Simulation summary

PBEsol on rescaled r2SCAN geometries predicts that the point defect Cᵢ in nickel disilicide [Fm-3m, #225] (CH₄ and H₂ partial pressures of 1 bar each, compound formation neglected) (remark: not checked against measurements) has a log₁₀ ceq (dissolved C atoms per host atom, T = 100 °C) of -52.3, a log₁₀ ceq (dissolved C atoms per host atom, T = 400 °C) of -26.3 and a log₁₀ ceq (dissolved C atoms per host atom, T = 800 °C) of -14.0.
RPBE on rescaled r2SCAN geometries predicts that the point defect Cᵢ in zirconium disilicide [Cmcm, #63] (CH₄ and H₂ partial pressures of 1 bar each, compound formation neglected) (remark: not checked against measurements) has a log₁₀ ceq (dissolved C atoms per host atom, T = 100 °C) of -44.4, a log₁₀ ceq (dissolved C atoms per host atom, T = 400 °C) of -22.5 and a log₁₀ ceq (dissolved C atoms per host atom, T = 800 °C) of -12.1.
PBEsol on rescaled r2SCAN geometries gives the point defect Cᵢ in divanadium nitride [P-31m, #162] (CH₄ and H₂ partial pressures of 1 bar each, compound formation neglected) (remark: not checked against measurements; the lowest interstitial has a host atom off its site, which may take a high barrier to reach; in the undisturbed crystal it would dissolve less, bind to vacancies more strongly and perhaps move faster) a log₁₀ ceq (dissolved C atoms per host atom, T = 100 °C) of -6.4.
r2SCAN+rVV10 on rescaled r2SCAN geometries predicts that the point defect Cᵢ in CoTi [Pm-3m, #221] (CH₄ and H₂ partial pressures of 1 bar each, compound formation neglected) (remark: not checked against measurements; run without spin, though r2SCAN and PBEsol would make the crystal ferromagnetic; beyond the dilute limit, so only a formal value) has a log₁₀ ceq (dissolved C atoms per host atom, T = 100 °C) of 9.8, a log₁₀ ceq (dissolved C atoms per host atom, T = 400 °C) of 7.8 and a log₁₀ ceq (dissolved C atoms per host atom, T = 800 °C) of 7.1.